DFT results

Within OFR2, Cu2 Nb1 Ni5 in I4/mmm, tetragonal is found to have a net moment of 0.0 μB per atom.

BaTa2O6 in Pbam was studied in r2SCAN, where its net moment equals 0.0 μB per atom.

Within r2SCAN, Mn1 Pd1 Sb6 in C2/m, monoclinic is found to have a net moment of 0.0 μB per atom.

Within r2SCAN, Ca1 Cu1 in P2_1/m, monoclinic is found to have a net moment of 0.0 μB per atom.

Within r2SCAN, Ni2In-type dicobalt germanide is found to have a net moment of 0.0 μB per atom.

Within HSE06, Mg3Hg2Se5 in I-4m2 is found to have a net moment of 0.0 μB per atom.

S3 Se1 Sr4 in C2/m, monoclinic was studied in r2SCAN+rVV10, where its net moment equals 0.0 μB per atom.

copper metagermanate (CuGeO3) in P2_1/c, monoclinic was studied in r2SCAN+U, where its net moment equals 0.0 μB per atom.

Within HSE06, KYGe2O6 in C2/c is found to have a net moment of 0.0 μB per atom.

Within r2SCAN+rVV10, Ca1 Sc2 Te3 in P-3m1, trigonal is found to have a net moment of 0.0 μB per atom.

Within r2SCAN, Al4 Pr1 Ru1 in Pmma, orthorhombic (remark: 4f moments left out) is found to have a net moment of 0.0 μB per atom.

Within r2SCANh, Ca3Al2Ge3O12 garnet is found to have a net moment of 0.0 μB per atom.

Within PBEsol, IrIn5 in I4/mcm is found to have a net moment of 0.0 μB per atom.

Within r2SCAN+rVV10, Ge1 K4 Se4 in Pnma, orthorhombic is found to have a net moment of 0.0 μB per atom.

Within r2SCAN+rVV10, Ge1 Sc5 Te4 in C2/m, monoclinic is found to have a net moment of 0.0 μB per atom.

Li5Ni3Ti2O10 in P-1 was studied in r2SCAN+U (remark: the magnetic order is undecided), where its net moment equals 0.2 μB per atom.

Ba2S3 in C2/c was studied in r2SCAN, where its net moment equals 0.0 μB per atom.

Within r2SCAN+U+rVV10, Ca2 Ni3 O8 in C2/m, monoclinic is found to have a net moment of 0.0 μB per atom.

Within r2SCAN+rVV10, melilite-type Sr2ZnGe2O7 is found to have a net moment of 0.0 μB per atom.

Within r2SCAN, C4 Pd1 Th6 in Cmcm, orthorhombic is found to have a net moment of 0.0 μB per atom.

DyCu3Mn4O12 in Im-3 was studied in r2SCAN (remark: 4f moments left out), where its net moment equals 0.5 μB per atom.

B6 Co21 Ga2 in Fm-3m, cubic was studied in revTPSS (remark: the magnetic order is undecided), where its net moment equals 0.7 μB per atom.

Ca1 Sc2 Te4 in P2/m, monoclinic was studied in r2SCAN, where its net moment equals 0.0 μB per atom.

Within r2SCAN, Ba3 Ir1 O6 in C2/m, monoclinic is found to have a net moment of 0.0 μB per atom.

Al2 Cr1 Ti3 in P-3m1, trigonal was studied in r2SCAN, where its net moment equals 0.0 μB per atom.

Within HSE06, Ba3SnN in P21/c is found to have a net moment of 0.0 μB per atom.

Within r2SCAN+rVV10, Se3 Ta1 Tl1 in Pnma, orthorhombic is found to have a net moment of 0.0 μB per atom.

Within r2SCAN+rVV10, SrMgIn2 in Pnma is found to have a net moment of 0.0 μB per atom.

silver(I) sulfide (Ag2S) in Cmcm, orthorhombic was studied in r2SCAN+rVV10, where its net moment equals 0.0 μB per atom.

Within PBEsol, scheelite-type hafnium germanate is found to have a net moment of 0.0 μB per atom.

anhydrous ammonia (NH3) in P2_12_12_1, orthorhombic was studied in r2SCAN+D4, where its net moment equals 0.0 μB per atom.

Y2Sc2Ge2O in I4/mmm was studied in r2SCAN, where its net moment equals 0.2 μB per atom.